Calculated properties

We ran transition-state theory on HSE06-D3(BJ)//r2SCAN+rVV10 on the reaction [C6H5O]* + Ru(EtCp)2 → EtCp* + [C6H5O]Ru(EtCp) (Ru(EtCp)2 = bis(ethylcyclopentadienyl)ruthenium) at a full inhibitor layer of phenol (bound by phenol + OH* → C6H5O* + H2O; 4.1 per nm²), less one molecule per cell, on a-SiO2 (4.1 OH/nm²) (supercell area 1.45 nm², p_gas = 10 Pa) (remark: not checked against measurements; from a constrained structure, not a true saddle; one patch of a glass that a learned potential made; the final products' energy is unknown; the slab has a lower form; with estimated vibrations) and found that its log10 of the net rate per site in s⁻¹ at 150 °C, for this reaction in the absence of competing ones is -52.8, its log10 of the net rate per site in s⁻¹ at 250 °C, for this reaction in the absence of competing ones is -43.4 and its log10 of the net rate per site in s⁻¹ at 350 °C, for this reaction in the absence of competing ones is -36.9. When the reaction Mo(CO)6 → MoC6O6* (in which its C bonds to the surface's O) on unpassivated a-HfO2 slab without adsorbates (supercell area 1.19 nm², p_gas = 10 Pa) is calculated with transition-state theory on rev-vdW-DF2//r2SCAN+rVV10 (remark: this method missed its lab check on sticking probabilities; one patch of a glass that a learned potential made; the product can fall back, so it assumes a further step that takes 1 s), the log10 of the net rate per site in s⁻¹ at 150 °C, for this reaction in the absence of competing ones is -4.4, the log10 of the net rate per site in s⁻¹ at 250 °C, for this reaction in the absence of competing ones is -6.4, the log10 of the net rate per site in s⁻¹ at 350 °C, for this reaction in the absence of competing ones is -7.8 and the log10 of the net rate per site in s⁻¹ at 450 °C, for this reaction in the absence of competing ones is -8.7. We ran transition-state theory on HSE06-D3(BJ)//r2SCAN+rVV10 on the reaction [C5H15NSi]* + HfCl4 → [C5H15NSi]·HfCl4 at a full inhibitor layer of (dimethylamino)trimethylsilane (bound by SiMe3(NMe2) → SiMe3(NMe2)*; 0.9 per nm²) on fluorine-functionalized amorphous Al2O3 at a coverage of 7.2 F/nm² (supercell area 1.11 nm², p_gas = 10 Pa) (remark: not checked against measurements; one patch of a glass that a learned potential made; the slab has a lower form; with estimated vibrations) and found that its log10 of the net rate per site in s⁻¹ at 150 °C, for this reaction in the absence of competing ones is -16.9, its log10 of the net rate per site in s⁻¹ at 250 °C, for this reaction in the absence of competing ones is -11.3 and its log10 of the net rate per site in s⁻¹ at 350 °C, for this reaction in the absence of competing ones is -9.2. We ran transition-state theory on rev-vdW-DF2//r2SCAN+rVV10 on the reaction Mo(CO)6 → Mo(CO)5* + CO* at a full inhibitor layer of pyridine (bound by pyridine → C5H4N* + ½ H2; 4.5 per nm²), less one molecule per cell, on clean TiN(100) (supercell area 1.78 nm², p_gas = 10 Pa) (remark: not checked against measurements; its electronic state is in doubt; the product can fall back, so it assumes a further step that takes 1 s; with estimated vibrations) and found that its log10 of the net rate per site in s⁻¹ at 150 °C, for this reaction in the absence of competing ones is -16.2, its log10 of the net rate per site in s⁻¹ at 250 °C, for this reaction in the absence of competing ones is -16.2 and its log10 of the net rate per site in s⁻¹ at 350 °C, for this reaction in the absence of competing ones is -16.1. We ran transition-state theory on rev-vdW-DF2//r2SCAN+rVV10 on the reaction AlEt3 → AlEt2* + Et* (AlEt3 = triethylaluminium) at a full inhibitor layer of aniline (bound by aniline → C6H6N* + ½ H2; 5.4 per nm²), less one molecule per cell, on bare Cu(111) surface (supercell area 1.48 nm², p_gas = 10 Pa) (remark: not checked against measurements; from a constrained structure, not a true saddle; the final products' energy is unknown; with estimated vibrations) and found that its log10 of the net rate per site in s⁻¹ at 150 °C, for this reaction in the absence of competing ones is -35.0, its log10 of the net rate per site in s⁻¹ at 250 °C, for this reaction in the absence of competing ones is -28.7 and its log10 of the net rate per site in s⁻¹ at 350 °C, for this reaction in the absence of competing ones is -24.3. When the reaction Ru(tmm)(CO)3 → Ru(tmm)(CO)3* (between the inhibitors; Ru(tmm)(CO)3 = tricarbonyl(trimethylenemethane)ruthenium) at a full inhibitor layer of (dimethylamino)dimethyl(octyl)silane (bound by SiMe2(nOct)(NMe2) → SiC12H28N* + ½ H2; 1.9 per nm²), less one molecule per cell, on bare Ru(0001) surface (supercell area 1.57 nm², p_gas = 10 Pa) is calculated with transition-state theory on r2SCAN+rVV10 (remark: not checked against measurements; from a constrained structure, not a true saddle; the reference layer relaxed to a lower form; the top may be a constrained point on the way into the layer; with estimated vibrations), the log10 of the net rate per site in s⁻¹ at 150 °C, for this reaction in the absence of competing ones is 4.1, the log10 of the net rate per site in s⁻¹ at 250 °C, for this reaction in the absence of competing ones is 3.5 and the log10 of the net rate per site in s⁻¹ at 350 °C, for this reaction in the absence of competing ones is 2.9. When the reaction HfCl4 → HfCl3* + Cl* at a full inhibitor layer of aniline (bound by aniline + OH* → C6H6N* + H2O; 4.9 per nm²), less one molecule per cell, on hydroxylated wurtzite ZnO(0001), with 5.6 bridging OH per nm² (1.44 nm² cell, gas at 10 Pa) is calculated with transition-state theory on r2SCAN+rVV10 (remark: not checked against measurements; a product has no bond to the surface, and might desorb; a surface atom is drawn up, over an unknown barrier; from a constrained structure, not a true saddle; other bonds change too; the polar slab has an unscreened field; the top may be a constrained point on the way into the layer; with estimated vibrations), the log10 of the net rate per site in s⁻¹ at 150 °C, for this reaction in the absence of competing ones is -6.6, the log10 of the net rate per site in s⁻¹ at 250 °C, for this reaction in the absence of competing ones is -5.5 and the log10 of the net rate per site in s⁻¹ at 350 °C, for this reaction in the absence of competing ones is -4.8. When the reaction HfCl4 → HfCl3* + Cl* at a full inhibitor layer of butanethiol (bound by BuSH → C4H9S* + ½ H2; 6.1 per nm²), less one molecule per cell, on bare W(110) surface (supercell area 1.48 nm², p_gas = 10 Pa) is calculated with transition-state theory on optB88-vdW//r2SCAN+rVV10 (remark: not checked against measurements; from a constrained structure, not a true saddle; the inhibitors move aside, over an unknown barrier; the product can fall back, so it assumes a further step that takes 1 s; the reference layer relaxed to a lower form; the top may be a constrained point on the way into the layer; the top of the way in, as none of the reaction's own was located; with estimated vibrations), the log10 of the net rate per site in s⁻¹ at 150 °C, for this reaction in the absence of competing ones is -7.2, the log10 of the net rate per site in s⁻¹ at 250 °C, for this reaction in the absence of competing ones is -7.8 and the log10 of the net rate per site in s⁻¹ at 350 °C, for this reaction in the absence of competing ones is -8.8.